First-principles data

SnS-type monolayer Si2SeTe with Si and Se in the upper half and Si and Te in the lower half, optimized from a polar starting geometry by DFT (LDA) (remark: not checked against measurements; another form is lower than the polar one) → lattice parameter in the armchair direction 4.077 Å, lattice constant along the zigzag direction 3.919 Å
SnS-type monolayer Sn2SeTe with Sn and Se in the upper half and Sn and Te in the lower half, optimized from a polar starting geometry by DFT-PBEsol (remark: not checked against measurements) → lattice parameter in the armchair direction 4.429 Å, lattice constant along the zigzag direction 4.349 Å, thickness t between the top and bottom planes of atoms 2.92 Å, ferroelectric displacement of the metal atoms in the armchair direction 0.182 Å, 2D electric polarization in the plane of the sheet 172 pC/m, voltage of the top-side vacuum with respect to the bottom-side vacuum 0.011 V